Simulation summary

Neutral $\mathrm{Va_{Te}}$ (site 2 of 5) in Te$_5$Se$_7$ (P1, triclinic) (Se-rich case, periodic cell with 36 atoms) was studied in DFT-PBEsol, where its energy of formation equals 0.76 eV.

Within MACE-MPA-0+D3(BJ) (machine-learned potential), a sheet of ordered W$_{0.5}$Mo$_{0.5}$SSe (Pm, monoclinic) (thickness of 2 layers) is found to have a cleaving energy of 0.51 J/m2.

Br substituting for Te (site 3 of 5) in Sb4STe5 (P1) (1 in 15) was studied in PET-OMAD-S+D3(BJ) (machine-learned potential), where its substitution energy E$_{sub}$ equals -0.50 eV.

The (11$\bar{2}$0) surface of AuAg intermetallic (R$\bar{3}$m, rhombohedral) (4.4 Å thick film) was studied in EAM (force field), where its surface formation energy equals 1.16 J/m2.

A sheet of SnSSe was studied in DFT-PBE (remark: doubtful), where its ionisation energy equals 6.07 eV.

Within DFT (LDA), a sheet of 1T-TiSe$_2$ (P$\bar{3}$m1, trigonal) (thickness of 4 layers) is found to have a DOS near E$_F$ (about ±0.2 eV) of 0.323 states/eV per atom.

Within DFT-r2SCAN, $\mathrm{B_{C}}$ in Si$_3$C (P$\bar{1}$, triclinic) (on 1 of 8 sublattice sites) is found to have an a of 3.397 Å, a unit-cell parameter b of 6.104 Å, a unit-cell edge length c of 6.138 Å, an average distance from the dopant atom to the nearest neighboring atom of 1.706 Å and a volumetric strain based on volume per atom of 0.237 %.

ZrSi$_2$N$_4$ (Pm, monoclinic) was studied in DFT-PBE, where its average electronic part of the relative permittivity equals 5.762 and its n$_{avg}$ (long-wavelength limit, mean over directions) equals 2.400.